Simulation summary

Experimentally, NdGaO3 (Pnma) has a band gap of 3.8 eV (single crystal). Calculations on NdGaO3 in Pnma with revPBE (remark: 4f levels left out) yield a theoretical band gap of 3.3 eV.
With DD-RSH-CAM with spin-orbit coupling, we obtain for monoclinic Ba2V2Te2O11 in P2_1/m, monoclinic (on the r2SCAN structure) a theoretical band gap of 6.1 eV.